| Formula | System | Method | Remark | min. lattice const. [Å] | Intermediate unit-cell length [Å] | Length of the longest cell axis [Å] | Cell volume divided by the number of formula units [Å³] | Greatest distance of any atom from its ideal site [Å] |
|---|---|---|---|---|---|---|---|---|
| α-PbO2-type TiO2 with 2 Al for Ti and 1 O vacancy in 8 formula units | one quasi-random cell, stress-free, space group P1 | r²SCAN+rVV10 | not checked against measurements; the α-PbO2-type cell's phonons weren't tested | 4.507 | 4.872 | 5.448 | 29.87 | 0.42 |
| TiO₂:Mg,W (α-PbO₂ type, 1 Mg_Ti + 1 W_Ti per 8 f.u.) | lowest arrangement found, stress-free, space group C2 | r²SCAN+rVV10 | not checked against measurements; the α-PbO2-type cell's phonons weren't tested | 4.551 | 4.919 | 5.544 | 31.02 | 0.14 |
| TiO₂:N,F (α-PbO₂ type, 1 N_O + 1 F_O per 16 f.u.) | lowest arrangement found, stress-free, space group P1 | r²SCAN+rVV10 | not checked against measurements; the α-PbO2-type cell's phonons weren't tested | 4.540 | 4.898 | 5.507 | 30.61 | 0.24 |
| α-PbO₂ phase of TiO₂ with 1 germanium in place of titanium per 16 formula units | stress-free, space group C2 | r²SCAN+rVV10 | not checked against measurements; the α-PbO2-type cell's phonons weren't tested | 4.524 | 4.878 | 5.483 | 30.25 | 0.07 |
| anatase-phase TiO₂ with 1 Sc substituted for Ti and 1 Li inserted interstitially in a cell of 8 formula units | lowest arrangement found, stress-free, space group P1 | r²SCAN+rVV10 | not checked against measurements | 3.820 | 3.851 | 9.491 | 34.91 | 0.40 |
| brookite SnO2 | stress-free, space group Pbca | r²SCAN+rVV10 | not checked against measurements; the brookite cell's phonons weren't tested | 5.471 | 5.730 | 9.614 | 37.67 | 0.08 |
| defect-pyrochlore KTaO3 | stress-free, space group Fd-3m | r²SCAN+rVV10 | not checked against measurements; the defect-pyrochlore cell's phonons weren't tested | 10.552 | 10.552 | 10.552 | 73.44 | 0.01 |
| TiO₂:Y,W (α-PbO₂ type, 2 Y_Ti + 1 W_Ti per 8 f.u.) | lowest arrangement found, stress-free, space group P1 | r²SCAN+rVV10 | not checked against measurements; the α-PbO2-type cell is partly reconstructed; the α-PbO2-type cell's phonons weren't tested | 4.702 | 5.079 | 5.560 | 33.13 | 0.62 |
| anatase polymorph of TiO₂ with substitution of 2 Ti by Sc and 2 O by Cl in every 8 formula units | lowest arrangement found, stress-free, space group P1 | r²SCAN+rVV10 | not checked against measurements | 3.798 | 3.825 | 11.444 | 41.03 | 1.06 |
| YAlO₃ in the hexagonal 4H structure | stress-free, space group P31c | r²SCAN+rVV10 | not checked against measurements; the 4H hexagonal cell's phonons weren't tested | 5.267 | 5.267 | 8.970 | 53.88 | 0.69 |
| anatase TiO2 with 2 La for Ti and 1 O vacancy in 8 formula units | lowest arrangement found, stress-free, space group P1 | r²SCAN+rVV10 | not checked against measurements; the anatase cell is probably only metastable; the anatase cell is partly reconstructed | 3.739 | 3.977 | 10.894 | 39.78 | 1.53 |
| TiO₂:In,Sb (α-PbO₂ type, 1 In_Ti + 1 Sb_Ti per 8 f.u.) | lowest arrangement found, stress-free, space group C2 | r²SCAN+rVV10 | not checked against measurements; the α-PbO2-type cell's phonons weren't tested | 4.602 | 4.962 | 5.572 | 31.80 | 0.22 |
| TiO₂ (brookite, 4 Te in place of Ti per 8 f.u. cell) | one quasi-random cell, stress-free, space group P1 | r²SCAN+rVV10 | not checked against measurements; the brookite cell's phonons weren't tested | 5.268 | 5.334 | 11.182 | 39.08 | 1.18 |
| brookite TiO2 with 1 Al for Ti and 1 Cl for O in 8 formula units | lowest arrangement found, stress-free, space group P1 | r²SCAN+rVV10 | not checked against measurements; the brookite cell's phonons weren't tested | 5.114 | 5.547 | 9.257 | 32.74 | 0.42 |
| α-PbO₂-type TiO₂ supercell (8 formula units) containing 1 Sr on the Ti sublattice and 1 oxygen vacancy | lowest arrangement found, stress-free, space group P1 | r²SCAN+rVV10 | not checked against measurements; the α-PbO2-type cell is probably only metastable; the α-PbO2-type cell is partly reconstructed; the α-PbO2-type cell's phonons weren't tested | 4.587 | 5.014 | 5.478 | 31.49 | 0.68 |
| Zr-substituted anatase TiO₂ (5 Zr on Ti sites per 8 formula units) | one quasi-random cell, stress-free, space group P2 | r²SCAN+rVV10 | not checked against measurements | 3.916 | 3.916 | 10.291 | 39.46 | 0.17 |
| TiO₂:Al,Sb (α-PbO₂ type, 4 Al_Ti + 4 Sb_Ti per 8 f.u.) | lowest arrangement found, stress-free, space group P2/c | r²SCAN+rVV10 | not checked against measurements; the α-PbO2-type cell's phonons weren't tested | 4.453 | 4.921 | 5.443 | 29.82 | 0.13 |
| Zn-substituted anatase TiO₂ with 1 Zn on the Ti sublattice and 1 vacancy on the O sublattice per 8 f.u. | lowest arrangement found, stress-free, space group Cm | r²SCAN+rVV10 | not checked against measurements | 3.700 | 3.869 | 9.935 | 35.55 | 1.08 |
| defect-pyrochlore-type SrCeO₃ | stress-free, space group Cm | r²SCAN+rVV10 | not checked against measurements; the defect-pyrochlore cell is probably only metastable; the defect-pyrochlore cell is partly reconstructed; the defect-pyrochlore cell's phonons weren't tested | 9.309 | 11.801 | 11.801 | 80.80 | 3.19 |
| α-PbO₂ phase of TiO₂ with 7 germanium in place of titanium per 8 formula units | one quasi-random cell, stress-free, space group C2 | r²SCAN+rVV10 | not checked against measurements; the α-PbO2-type cell's phonons weren't tested | 4.345 | 4.785 | 5.340 | 27.75 | 0.09 |
| α-PbO2-type TiO2 with 1 Nd for Ti and 1 Ta for Ti in 8 formula units | lowest arrangement found, stress-free, space group P1 | r²SCAN+rVV10 | not checked against measurements; the α-PbO2-type cell is partly reconstructed; the α-PbO2-type cell's phonons weren't tested | 4.643 | 5.018 | 5.466 | 31.78 | 0.79 |
| α-PbO₂-type polymorph of TiO₂ with 1 Ta-for-Ti and 1 N-for-O substitutions in 16 f.u. | lowest arrangement found, stress-free, space group P1 | r²SCAN+rVV10 | not checked against measurements; the α-PbO2-type cell's phonons weren't tested | 4.550 | 4.901 | 5.515 | 30.74 | 0.08 |
| anatase TiO₂ supercell of 8 formula units with 4 Ti replaced by Al and 2 O vacancies | lowest arrangement found, stress-free, space group P1 | r²SCAN+rVV10 | not checked against measurements; the anatase cell is probably only metastable; the anatase cell is partly reconstructed | 3.364 | 3.694 | 10.268 | 30.55 | 1.20 |
| F-substituted anatase TiO₂ with 4 F on the O sublattice and 1 vacancy on the Ti sublattice per 8 f.u. | lowest arrangement found, stress-free, space group P2 | r²SCAN+rVV10 | not checked against measurements | 3.809 | 3.809 | 9.335 | 33.86 | 0.27 |